Calculated properties

When GaNi6Fe5 in Immm, #71 is calculated with r2SCAN, the net magnetic moment μ is 1.5 μB/atom.

We ran r2SCAN on Zn2YBaGe2 in P63/mmc, #194 and found that its net magnetic moment μ is 0.1 μB/atom.